{"formula": "tetragonal HgBa2", "sg": "I4/mmm", "xc": "r2SCAN+rVV10", "5p orbital population per Ba atom (occupied states)": 6.0, "centre of gravity of the occupied Ba 5p states with respect to the Fermi energy [eV]": -14.44, "5d orbital population per Hg atom (occupied states)": 10, "centre of gravity of the occupied Hg 5d states with respect to the Fermi energy [eV]": -7.48}
{"formula": "tetragonal Ni7As2Te", "sg": "I4/mmm", "xc": "r2SCAN", "5s orbital population per Te atom (occupied states)": 1.7, "centre of gravity of the occupied Te 5s states with respect to the Fermi energy [eV]": -13.71, "5p orbital population per Te atom (occupied states)": 4.2, "centre of gravity of the occupied Te 5p states with respect to the Fermi energy [eV]": -6.21}
{"formula": "monoclinic AuAgS3", "sg": "P2_1/c", "xc": "r2SCAN", "4d orbital population per Ag atom (occupied states)": 9.9, "Ag 4d-band center vs. VBM (occupied states) [eV]": -3.52, "5d orbital population per Au atom (occupied states)": 9.6, "Au 5d-band center vs. VBM (occupied states) [eV]": -3.60, "3p orbital population per S atom (occupied states)": 4.3, "S 3p-band center vs. VBM (occupied states) [eV]": -4.17}
{"formula": "monoclinic In7AgMg4", "sg": "C2/m", "xc": "r2SCAN", "4d orbital population per Ag atom (occupied states)": 9.8, "centre of gravity of the occupied Ag 4d states with respect to the Fermi energy [eV]": -5.18, "5s orbital population per In atom (occupied states)": 1.4, "centre of gravity of the occupied In 5s states with respect to the Fermi energy [eV]": -5.20, "5p orbital population per In atom (occupied states)": 2.4, "centre of gravity of the occupied In 5p states with respect to the Fermi energy [eV]": -3.33}
{"formula": "Sc4SnO", "sg": "C2/c", "xc": "r2SCAN", "3d orbital population per Sc atom (occupied states)": 1.8, "centre of gravity of the occupied Sc 3d states with respect to the Fermi energy [eV]": -1.31, "5s orbital population per Sn atom (occupied states)": 1.5, "centre of gravity of the occupied Sn 5s states with respect to the Fermi energy [eV]": -7.68, "5p orbital population per Sn atom (occupied states)": 3.2, "centre of gravity of the occupied Sn 5p states with respect to the Fermi energy [eV]": -2.61}
{"formula": "monoclinic VZr2Ba3O9", "sg": "C2/m", "xc": "r2SCAN+U", "5p orbital population per Ba atom (occupied states)": 5.9, "Ba 5p-band center vs. VBM (occupied states) [eV]": -11.55, "4d orbital population per Zr atom (occupied states)": 1.9, "Zr 4d-band center vs. VBM (occupied states) [eV]": -3.96, "3d orbital population per V atom (occupied states)": 2.9, "V 3d-band center vs. VBM (occupied states) [eV]": -3.33}
{"formula": "tetragonal BiHo2O2", "sg": "I4/mmm", "xc": "r2SCAN", "2p orbital population per O atom (occupied states)": 4.8, "centre of gravity of the occupied O 2p states with respect to the Fermi energy [eV]": -4.99}
{"formula": "triclinic SnKRbS3", "sg": "P-1", "xc": "r2SCAN+rVV10", "4p orbital population per Rb atom (occupied states)": 6.0, "Rb 4p-band center vs. VBM (occupied states) [eV]": -9.72, "3p orbital population per K atom (occupied states)": 6.0, "K 3p-band center vs. VBM (occupied states) [eV]": -12.55, "5s orbital population per Sn atom (occupied states)": 1.1, "Sn 5s-band center vs. VBM (occupied states) [eV]": -7.73}
{"formula": "tetragonal Tc3Ta2Zr", "sg": "P4/mmm", "xc": "r2SCAN", "4d orbital population per Zr atom (occupied states)": 3.1, "centre of gravity of the occupied Zr 4d states with respect to the Fermi energy [eV]": -2.14, "5d orbital population per Ta atom (occupied states)": 3.8, "centre of gravity of the occupied Ta 5d states with respect to the Fermi energy [eV]": -2.66, "4d orbital population per Tc atom (occupied states)": 6.2, "centre of gravity of the occupied Tc 4d states with respect to the Fermi energy [eV]": -2.21}
{"formula": "monoclinic C6H12O4·H2O", "sg": "C2", "xc": "r2SCAN+rVV10", "2p orbital population per C atom (occupied states)": 2.7, "C 2p-band center vs. VBM (occupied states) [eV]": -4.61, "1s orbital population per H atom (occupied states)": 0.6, "H 1s-band center vs. VBM (occupied states) [eV]": -5.14, "2p orbital population per O atom (occupied states)": 4.8, "O 2p-band center vs. VBM (occupied states) [eV]": -3.61}
{"formula": "RuAsTe", "sg": "P21/c", "xc": "r2SCAN", "4d orbital population per Ru atom (occupied states)": 7.4, "Ru 4d-band center vs. VBM (occupied states) [eV]": -2.53, "4s orbital population per As atom (occupied states)": 1.7, "As 4s-band center vs. VBM (occupied states) [eV]": -11.06, "4p orbital population per As atom (occupied states)": 3.4, "As 4p-band center vs. VBM (occupied states) [eV]": -3.43}
{"formula": "LaTe", "sg": "P63/mmc", "xc": "r2SCAN+rVV10", "5d orbital population per La atom (occupied states)": 2.2, "4f orbital population per La atom (occupied states)": 0.2, "centre of gravity of the occupied La 4f states with respect to the Fermi energy [eV]": -2.34, "5s orbital population per Te atom (occupied states)": 1.6, "centre of gravity of the occupied Te 5s states with respect to the Fermi energy [eV]": -12.12, "5p orbital population per Te atom (occupied states)": 4.4}
{"formula": "AuSn4As3", "sg": "R3m", "xc": "r2SCAN+rVV10", "5d orbital population per Au atom (occupied states)": 9.6, "centre of gravity of the occupied Au 5d states with respect to the Fermi energy [eV]": -5.04, "5s orbital population per Sn atom (occupied states)": 1.6, "centre of gravity of the occupied Sn 5s states with respect to the Fermi energy [eV]": -7.33, "5p orbital population per Sn atom (occupied states)": 2.3, "centre of gravity of the occupied Sn 5p states with respect to the Fermi energy [eV]": -3.73}
{"formula": "orthorhombic Au3Pt2La3", "sg": "Cmcm", "xc": "r2SCAN", "5d orbital population per Au atom (occupied states)": 9.6, "centre of gravity of the occupied Au 5d states with respect to the Fermi energy [eV]": -4.80}
{"formula": "trigonal Ga5PtLa3O14", "sg": "P321", "xc": "r2SCAN", "4s orbital population per Ga atom (occupied states)": 0.5, "Ga 4s-band center vs. VBM (occupied states) [eV]": -6.07, "4p orbital population per Ga atom (occupied states)": 0.7, "Ga 4p-band center vs. VBM (occupied states) [eV]": -3.96, "2p orbital population per O atom (occupied states)": 4.9, "O 2p-band center vs. VBM (occupied states) [eV]": -2.91}
{"formula": "tetragonal NiCoTi4", "sg": "P4/mcc", "xc": "r2SCAN", "3d orbital population per Ti atom (occupied states)": 2.9, "centre of gravity of the occupied Ti 3d states with respect to the Fermi energy [eV]": -1.49, "3d orbital population per Co atom (occupied states)": 7.9, "centre of gravity of the occupied Co 3d states with respect to the Fermi energy [eV]": -2.31, "3d orbital population per Ni atom (occupied states)": 8.8, "centre of gravity of the occupied Ni 3d states with respect to the Fermi energy [eV]": -2.66}